Formula & Space group & System & Functional & Result \\
\hline
Ta7Mo & P4/mmm & +2% biaxial strain in the (001) plane, other dimensions held & optPBE-vdW & computed band gap 0.00 eV \\
AgAuB2S4 & I-4 & - & hybrid DFT (HSE06) & computed smallest direct gap 2.989 eV; hole mass (harmonic mean over directions) 0.784 m_e \\
W$_{8}$Re & I4/mmm, tetragonal & - & SCAN+rVV10 & density of states within about 0.2 eV of the Fermi level 0.556 states/eV per atom \\
ordered Ga$_{0.75}$Al$_{0.125}$In$_{0.125}$As$_{0.875}$Sb$_{0.125}$ & Cm, monoclinic & -0.5% uniaxial strain along [001] & GFN1-xTB (tight binding) & volume 24.3 Å³/atom \\
TiCuFeAl & F-43m, cubic & - & hybrid DFT (HSE06) & bulk modulus 170 GPa \\
Ge$_{3}$S$_{2}$Se$_{2}$Te$_{2}$ & P3m1, trigonal & - & r2SCAN+D3(BJ) & density 5.554 g/cm³; mean distance to the nearest neighbour 2.582 Å; lattice constant a 3.521 Å; lattice constant c 19.35 Å; mean distance from the Ge site to its 6 nearest neighbours 2.643 Å \\
Co2Al3 & I4/mmm & - & DFT (LDA) & energy of formation -0.55 eV/atom \\
Pt$_{2}$ZnAl$_{2}$ & P-3m1, trigonal & at 8 GPa & DFT-PBEsol & computed band gap 0.00 eV \\